Simulation summary

[r2SCAN+rVV10] In₂CuPSe₂ (I4̄m2), neutral copper-site vacancy, Cu-rich: defect formation energy = 0.3 eV
[r²SCAN] scheelite WCaO₄, neutral oxygen-site vacancy, O-rich: defect formation energy = 5.8 eV
[r2SCAN+rVV10] GaAlSb2 (I-42d), neutral Sb vacancy, Sb-rich: defect formation energy = 3.7 eV
[r2SCAN+U] VMg₂O₃ (Immm), neutral vanadium-site vacancy, V-rich: defect formation energy = 1.3 eV
[r²SCAN] Cr₄Zr₂Si₅ (Ibam), neutral silicon-site vacancy, under Si-rich conditions, 8j site with fractional coordinates 0.07, 0.56, 0: defect formation energy = 1.9 eV
[r²SCAN] NbCa₃N₃ (Cmcm), neutral calcium-site vacancy, Ca-rich growth conditions, 4c site at fractional coordinates (0, 0.11, 0.25): defect formation energy = 3.5 eV
[r2SCAN+rVV10] GaIn₂As₃ (I4̄m2), neutral indium-site vacancy, In-rich (remark: ends as As on In's site beside a vacancy of As): defect formation energy = 3.0 eV
[r²SCAN] ZnAs₂ (P2₁/c), neutral arsenic-site vacancy, 4e site (0.24, 0.51, 0.94), under As-rich conditions: defect formation energy = 2.2 eV
[r²SCAN] Ti3VN4 (Pm-3m), neutral V vacancy, V-rich: defect formation energy = 1.8 eV
[r²SCAN] Nb₂HfC₂ (Immm), neutral carbon-site vacancy, C-rich: defect formation energy = 2.6 eV
[r²SCAN] Sn₂In₃PtY₃ (P6̄2m), neutral yttrium-site vacancy, Y-rich: defect formation energy = 2.0 eV
[r²SCAN] fluor-topaz (Al₂SiO₄F₂), neutral fluorine-site vacancy, F-rich: defect formation energy = 7.0 eV
[r²SCAN] MoP (P-6m2), neutral Mo vacancy, Mo-rich: defect formation energy = 2.4 eV
[r²SCAN] SnMg₂SiN₄ (I4̄2m), neutral silicon-site vacancy, Si-rich: defect formation energy = 8.4 eV
[r²SCAN] InAg₂Mg (Fm3̄m), neutral magnesium-site vacancy, Mg-rich: defect formation energy = 0.8 eV
[r²SCAN] tetragonal Ni₂BaP₄, neutral nickel-site vacancy, Ni-rich: defect formation energy = 1.6 eV